Simulation summary

r2SCAN meta-GGA predicts that Hf₃Pd₂Zn₄ (No. 12) has a mean Bader effective charge QB of Hf of 1.31 e, a mean Bader effective charge QB of Pd of -1.23 e and a mean Bader effective charge QB of Zn of -0.36 e.
r2SCAN meta-GGA gives Rb₂MnFe(CN)₆ (No. 166) a V/N of 17.9 Å³/atom.
r2SCAN meta-GGA gives CaCoNi (No. 74) a mean Bader atomic volume of calcium of 12.6 Å3, a mean Bader atomic volume of nickel of 17.4 Å3 and a mean Bader atomic volume of cobalt of 16.7 Å3.
r2SCAN meta-GGA predicts that SrMnAs₂ (No. 129) has an intraband plasma frequency of 3.31 eV, an rms band velocity at the Fermi level of 6.92 ×10⁵ m/s, a ρ0 × λ of 48.9 ×10⁻¹⁶ Ω m², a ħω_p,min of 0.17 eV, a maximum Drude plasma frequency of 4.06 eV and a best-axis ρλ of 33.0 ×10⁻¹⁶ Ω m².